ordered W<sub>0.75</sub>Mo<sub>0.25</sub> in Immm by DFT (r2SCAN) → NN W–Mo separation 2.74 Å
Sn₄Cu₉Nd in I4/mcm by DFT (r2SCAN) → minimum Cu–Cu interatomic distance 2.51 Å, NN Cu–Sn separation 2.57 Å, NN Nd–Sn separation 3.48 Å
Cl<sub>7</sub>K<sub>2</sub>Np in C2/c by r2SCAN+U → NN Np–Cl separation 2.53 Å, NN K–Cl separation 3.11 Å
Be<sub>2</sub>Nb<sub>3</sub> in P4/mbm by DFT (r2SCAN) → minimum Be–Be interatomic distance 2.09 Å, NN Nb–Be separation 2.54 Å
Ba<sub>2</sub>Bi<sub>3</sub>CaPt<sub>4</sub> in P-4m2 by r2SCAN+rVV10 → NN Pt–Bi separation 2.73 Å, NN Ca–Pt separation 2.85 Å, NN Ba–Pt separation 3.54 Å
AgAl<sub>4</sub>Ga<sub>5</sub> in C2/m by DFT (r2SCAN) → NN Ga–Al separation 2.61 Å, NN Ag–Al separation 2.65 Å
PdSn<sub>6</sub>Sr in Amm2 by DFT (r2SCAN) → NN Pd–Sn separation 2.83 Å, minimum Sn–Sn interatomic distance 3.00 Å, NN Sr–Sn separation 3.49 Å
Cs2GdTbTe4 in P-3m1 by r2SCAN+rVV10 → NN Tb–Te separation 3.11 Å, NN Gd–Te separation 3.12 Å, NN Cs–Te separation 3.77 Å
CdCoO<sub>4</sub>Pb in Imma by r2SCAN+U → NN Co–O separation 2.13 Å, NN Pb–O separation 2.15 Å, NN Cd–O separation 2.19 Å
Cl<sub>4</sub>LiNa<sub>2</sub>Rb in Cmcm by r2SCAN+rVV10 → NN Li–Cl separation 2.29 Å, NN Na–Cl separation 2.72 Å, NN Rb–Cl separation 3.25 Å
BaCuGa3 in I4mm by DFT (r2SCAN) → NN Cu–Ga separation 2.54 Å, NN Ba–Ga separation 3.35 Å
Na<sub>2</sub>Se<sub>2</sub>TeZr in C2/m by r2SCAN+rVV10 → NN Zr–Se separation 2.66 Å, NN Na–Se separation 2.91 Å, NN Na–Te separation 2.93 Å
CaInLaMg in F-43m by DFT (r2SCAN) → NN Ca–In separation 3.39 Å, NN Ca–Mg separation 3.39 Å, NN La–Mg separation 3.39 Å
Cl<sub>7</sub>Cs<sub>2</sub>Mn<sub>2</sub> in Cmmm by r2SCAN+U+rVV10 → NN Mn–Cl separation 2.30 Å, NN Cs–Cl separation 3.72 Å
C<sub>3</sub>H<sub>4</sub>N<sub>6</sub>O in P2<sub>1</sub>/c by r2SCAN+rVV10 → NN C–H separation 1.09 Å, NN O–N separation 1.23 Å, minimum N–N interatomic distance 1.30 Å, NN C–N separation 1.31 Å
IrPt<sub>2</sub>Rh in P4mm by DFT (r2SCAN) → NN Rh–Ir separation 2.64 Å, minimum Pt–Pt interatomic distance 2.74 Å
MnNbSi in Pnma by DFT (r2SCAN) → NN Mn–Si separation 2.37 Å, NN Nb–Si separation 2.62 Å
Li<sub>2</sub>O<sub>16</sub>S<sub>5</sub> in C2/c by DFT (r2SCAN) → NN S–O separation 1.42 Å, NN Li–O separation 1.90 Å
Co<sub>4</sub>IrNi<sub>4</sub> in C2/m by DFT (r2SCAN) → minimum Co–Co interatomic distance 2.44 Å, NN Co–Ni separation 2.44 Å, minimum Ni–Ni interatomic distance 2.44 Å, NN Ni–Ir separation 2.51 Å
Rb2Y2Te3Se in P3m1 by r2SCAN+rVV10 → NN Y–Se separation 2.93 Å, NN Y–Te separation 3.08 Å, NN Rb–Se separation 3.46 Å, NN Rb–Te separation 3.59 Å
Ag<sub>4</sub>Cu<sub>3</sub> in I4mm by DFT (r2SCAN) → minimum Cu–Cu interatomic distance 2.46 Å, NN Cu–Ag separation 2.69 Å, minimum Ag–Ag interatomic distance 2.84 Å
Eu2MnSbO7 in Imma by r2SCAN+U → NN Mn–O separation 1.96 Å, NN Sb–O separation 1.98 Å, NN Eu–O separation 2.23 Å
BO<sub>8</sub>PTh<sub>2</sub> in P2<sub>1</sub>/c by DFT (r2SCAN) → NN B–O separation 1.45 Å, NN P–O separation 1.52 Å, NN Th–O separation 2.23 Å
C<sub>20</sub>H<sub>26</sub>Cl<sub>6</sub>N<sub>6</sub>O<sub>4</sub>Pu in P-1 by r2SCAN+rVV10 → NN H–O separation 0.97 Å, NN N–H separation 1.03 Å, NN H–C separation 1.08 Å, NN N–C separation 1.34 Å, NN Pu–O separation 1.74 Å, NN H–Cl separation 2.01 Å